Simulation summary

Within HSE06, K3Y3PaS8 (R-3m) is found to have a theoretical band gap of 1.8 eV. Within HSE06, RbAuSeS2 (C2/c) is found to have a theoretical band gap of 2.3 eV. BaSrTa2O7 (Immm) was studied in HSE06, where its theoretical band gap equals 3.7 eV. Within HSE06, Cs2KTl2Br7 (I4/mmm) is found to have a theoretical band gap of 0.0 eV. Within r²SCAN+rVV10, Ag3Bi3MnSe8 (R-3m) is found to have a theoretical band gap of 0.0 eV. Rb2PbSnCl6 (P2_1/c) was studied in HSE06, where its theoretical band gap equals 2.6 eV. Within r²SCAN+rVV10, La6Sb3As2P (C2/m) is found to have a theoretical band gap of 0.0 eV. Within HSE06, Ba4CaS5 (R-3m) is found to have a theoretical band gap of 3.0 eV. Within HSE06, Rb2ScSe3 (Cmcm) is found to have a theoretical band gap of 0.0 eV. Within HSE06, LiTlPu2S4 (Cmcm) is found to have a theoretical band gap of 1.9 eV. LiPuAs2 (Pm) was studied in HSE06, where its theoretical band gap equals 0.0 eV. Zr2MoB2 (P4/mbm) was studied in r2SCAN, where its theoretical band gap equals 0.0 eV. Within HSE06, Ba3Sc2O5F2 (I4/mmm) is found to have a theoretical band gap of 5.5 eV. Ti2Ta4C3As3 (C2/c) was studied in r2SCAN, where its theoretical band gap equals 0.0 eV. Within r²SCAN+rVV10, Ba3SbO (Pm-3m) is found to have a theoretical band gap of 0.0 eV. Mn3Zn2Ga2 (C2/m) was studied in r2SCAN, where its theoretical band gap equals 0.0 eV.